- V_O point defect at the 180° DW on (010) in o-Hf0.5Zr0.5O2 (Pca2_1), with the tetragonal pattern kept and the polar layers in register, cations ordered in planes that alternate along c, at -1% biaxial strain across the polar axis, charge 0, defect at (0.25, 0.75, 0.25) of the non-polar parent's cell, 3-fold O site, one defect per 53 Å² of wall, wall moving with oxygen staying in its cation tetrahedron: r2SCAN+rVV10 (remark: not checked against measurements) pristine-wall migration barrier for the same area of wall 0.097 eV
- Si dopant on the Ga sublattice at the (11-20)-plane 180° domain wall in wurtzite GaN, the armchair inversion boundary, charge +1, one defect per 114 Å² of wall, wall moving held flat: PBEsol on r2SCAN+rVV10 geometries (remark: not checked against measurements) pristine-wall migration barrier for the same area of wall 2.176 eV
- Ti dopant on the Ga sublattice at the (21-30)-plane 180° domain wall in wurtzite GaN, an IDB* with a kink every 2½ cells, whose step moves those kinks, charge +1, one defect per 87 Å² of wall: LDA on r2SCAN+rVV10 geometries (remark: not checked against measurements) pristine-wall migration barrier for the same area of wall 1.146 eV
- substitutional N on the O site at the (101)-oriented head-to-tail 90° domain wall of tetragonal PbTiO3, charge -1, defect at (0.5, 0, 0.5) of the non-polar parent's cell, one defect per 89 Å² of wall: r2SCAN on r2SCAN+rVV10 geometries (remark: not checked against measurements; a lower bound) pristine-wall migration barrier for the same area of wall 0.047 eV
- Al_Hf–V_O complex at the head-to-tail 90° (011) domain wall in orthorhombic Pca21 HfO2, a twin that exchanges b and c, by the operation (a,c,b), charge +1, defect at (0.5, 0, 0.5) and (0.25, -0.25, 0.75) of the non-polar parent's cell, 3-fold O site, one defect per 74 Å² of wall, wall moving with oxygen staying in its cation tetrahedron: LDA on r2SCAN+rVV10 geometries (remark: not checked against measurements) pristine-wall migration barrier for the same area of wall 0.088 eV
- La dopant on the Al sublattice at the (10-10)-plane 180° domain wall in wurtzite AlN, the zigzag inversion boundary IDB*, charge 0, one defect per 185 Å² of wall, wall moving held flat: PBEsol on r2SCAN+rVV10 geometries (remark: not checked against measurements) pristine-wall migration barrier for the same area of wall 5.594 eV
- V_O point defect at the 180° DW on (010) in o-HfO2 (Pca2_1), with the tetragonal pattern kept and the polar layers in register, at -2% biaxial strain across the polar axis, charge +2, defect at (0.25, 0.75, 0.25) of the non-polar parent's cell, 3-fold O site, one defect per 52 Å² of wall, wall moving with oxygen staying in its cation tetrahedron: r2SCAN on r2SCAN+rVV10 geometries (remark: not checked against measurements) pristine-wall migration barrier for the same area of wall 0.190 eV
- F dopant on the N sublattice at the (21-30)-plane 180° domain wall in wurtzite GaN, an IDB* with a kink every 2½ cells, whose step moves those kinks, charge +2, one defect per 87 Å² of wall: r2SCAN+rVV10 (remark: not checked against measurements) pristine-wall migration barrier for the same area of wall 1.138 eV
- Zn dopant on the Al sublattice at the (10-10)-plane 180° domain wall in wurtzite AlN, the zigzag inversion boundary IDB*, charge -1, one defect per 185 Å² of wall, wall moving held flat: r2SCAN+rVV10 (remark: not checked against measurements) pristine-wall migration barrier for the same area of wall 6.034 eV